Calculated properties

Ni2CuMg3 [P-3m1, no. 164]; HSE06; bulk modulus B: 84 GPa
BaCa2Ag [P4/mmm, no. 123]; HSE06; bulk modulus B: 17 GPa